DFT results

According to r2SCANh, of the electrons alone, at long wavelengths, HP-Bi2O3 (space group P31c) has an optical birefringence of 0.039 and a refractive index n of 2.444. Experimentally, Bi2O3 (monoclinic, P21/c) has a refractive index of 2.45 (at 589 nm, only one index listed).
At the derived from AMSET without the carriers' screening of phonons (r2SCAN's bands fitted to HSE06's, with spin-orbit coupling), and from the phonons' Boltzmann equation (r2SCAN+rVV10) level, AgMgGaSe3 (space group Cm, no. 8) shows a peak n-type ZT at 600 K with the lattice thermal conductivity scaled from 300 K of 0.32.
According to revTPSS, FeNiB2 (space group Pmc2_1, no. 26) has a ρ of 7.37 g/cm³ and a total density of states (TDOS) at EF of 0.06 per eV per atom.
According to r2SCAN, the (112) surface of Fe2CoAl (space group Immm) has a surface energy per unit area of 2.26 J m⁻².
According to r2SCAN, MgAuSb (space group I-4c2, no. 120) has a ρ of 8.59 g/cm³, a cohesive energy Ec of 2.91 eV/atom and a total density of states (TDOS) at EF of 0.042 per eV per atom.
At the r2SCAN level, a (101)-oriented LiSnSb surface (space group P4/nmm, no. 129) shows a valence band maximum below the vacuum level of 3.85 eV.
At the r2SCAN level, RbCuHfS3 (space group Cmcm, no. 63) shows an enthalpy of formation of -1.49 eV/atom.
According to r2SCAN+rVV10, a (211)-oriented cubic AlSb surface (remark: may be polar) has a surface energy per unit area of 1.02 J m⁻².
At the r2SCAN level, Mg9Ag6Sb8 (space group F-43m, no. 216) shows an enthalpy of formation of -0.30 eV/atom.
At the PBEsol level, a (103)-oriented YGe2 surface (space group I4_1/amd, no. 141) shows a vacuum work function of 4.21 eV.
At the r2SCAN+rVV10 level, ordered GeTe0.75S0.25 (space group R3m, no. 160) shows an enthalpy of formation of -0.06 eV/atom.
According to r2SCAN, rutile (TiO2) (gap: own, wavelength: 589, thickness: 500) has a calculated energy of the absorption threshold above the fundamental gap of 0.53 eV, a calculated Kane energy EP of the lowest direct interband transition of 0.00 eV, a refractive index at 589 nm of 2.92 and a birefringence at 589 nm of 0.247. When it is measured, the refractive index is 2.616 (rutile, at 589 nm, lower of two principal indices) and the size of the birefringence is 0.29 (rutile, at 589 nm).
At the r2SCAN+D4 level, HgTe (space group P3221) shows a ρ of 8.66 g/cm³. Experiment gives HgTe (F-43m) a density of 8.17 g/cm³.
According to r2SCAN, Al2Ti2SnSi2O13 (space group P312, no. 149) has a calculated Eg^dir of 3.51 eV.
According to time-dependent r2SCAN, tetragonal GeO2 has an energy of the dominant peak in the electron energy-loss spectrum from time-dependent DFT of 26.2 eV.
According to r2SCAN, SrZnSbH (space group R-3m) has a magnetic moment of 0.00 μB/atom.
At the r2SCAN level, Sn2O (space group Imma, no. 74) shows a B0 of 22 GPa.
According to r2SCAN, Ga4OSe5 (space group P1) has a modulus of elasticity in shear of 21 GPa and an E-modulus of 52 GPa.
According to r2SCAN+U+rVV10, a (010)-oriented WOF6 surface (space group Cm, no. 8) has a surface energy per unit area of 0.07 J m⁻².
At the r2SCAN level, Li3Sr2NbP4 (space group P-3m1, no. 164) shows a ρ of 3.08 g/cm³, an E_compound − E_competing phases of 25 meV per atom and a cohesive energy Ec of 3.87 eV/atom.
According to r2SCAN+U, Cu2Ti3O8 (space group C2/m, no. 12) has a phonon mean free path at 50% cumulative lattice thermal conductivity at room temperature (BTE, r2SCAN+U) of 14.7 nm and a Γ_4ph/Γ_total of heat-carrying phonons at room temperature (r2SCAN+U, BTE) of 12.1 %.
According to r2SCAN, ScMgAl2 (space group P4/mmm) (spin-orbit: if heavy) has an electrical resistivity due to phonon scattering at room temperature in the direction of highest conductivity (r²SCAN plus any spin-orbit coupling correction) of 7.17 μΩ cm, a r2SCAN electrical resistivity anisotropy ratio (max/min, including any SOC correction) of 1.07, a r2SCAN Ziman electron-phonon resistivity at 77 K, SOC-corrected where applicable of 0.70 μΩ cm, a phonon-limited TCR at room temperature (r2SCAN, including any SOC correction) of 0.395 % per K, a Drude relaxation time at room temperature (r2SCAN, with any spin-orbit correction) of 25.0 fs and a Drude plasma frequency from r2SCAN, SOC-corrected where applicable of 5.12 eV.
According to r2SCAN, TaW3B4 (space group Imm2) has a modulus of elasticity in shear of 221 GPa and an E-modulus of 545 GPa.
According to r2SCAN+rVV10, a (001)-oriented RbSbS2 surface (space group C2/c, no. 15) has a surface energy per unit area of 0.23 J m⁻².
At the r2SCAN level, BaW6O12 (space group R-3, no. 148) (temperature: 300, grain: 50) shows a largest principal value of the r2SCAN BTE lattice thermal conductivity tensor at room temperature of 5.49 W/(m K), a κL (avg., isotopically pure, 300 K, r2SCAN-BTE) of 4.36 W/(m K), a relative weight of four-phonon processes in the scattering of heat-conducting phonons at room temperature (r2SCAN Boltzmann transport) of 6.2 %, a phonon mean-free-path at a normalised accumulated thermal conductivity of 0.5 at room temperature (Peierls–Boltzmann equation, r²SCAN) of 53.1 nm, a κL along a at room temperature (BTE, r2SCAN) of 3.76 W/(m K) and a r2SCAN lattice thermal conductivity κL in the b direction at room temperature from the phonon Boltzmann equation of 3.76 W/(m K).
At the r2SCAN level, ordered TiGe0.5Si1.5 (space group C222_1, no. 20) shows an enthalpy of formation of -0.47 eV/atom.
According to r2SCAN+rVV10, Cu2Al2Te3Se (space group C2, no. 5) has an enthalpy of formation of -0.47 eV/atom.
According to r2SCAN, Na2HgSiO4 (space group I-42m, no. 121) has a ρ of 5.09 g/cm³ and a cohesive energy Ec of 4.29 eV/atom.
According to r2SCAN+U, orthorhombic Sr2VO4 has a magnetic moment of 0.00 μB/atom.
According to r2SCAN+rVV10, La2PbSe (space group I4_1/amd, no. 141) has a volume per atom of 32.4 Å³/atom.
According to HSE06, CuPd3O4 (space group Pmna) (temperature: 300) (remark: without scattering by spins) has a maximum directional lattice thermal conductivity κ_lat at room temperature (BTE with HSE06 force constants) of 76.02 W/(m K), an average isotopically pure lattice thermal conductivity at room temperature (BTE, HSE06) of 79.19 W/(m K), a κ_lat (a axis, 300 K, HSE06 BTE) of 76.02 W/(m K), a BTE-calculated LTC along the b axis at room temperature using HSE06 of 66.80 W/(m K) and a HSE06 lattice thermal conductivity κ_lat in the c direction at room temperature from the phonon Boltzmann equation of 74.52 W/(m K).
According to r2SCAN, Ag2SiP2 (space group I-42d, no. 122) has a ρ of 5.53 g/cm³, an E_compound − E_competing phases of -15 meV per atom and a cohesive energy Ec of 3.55 eV/atom.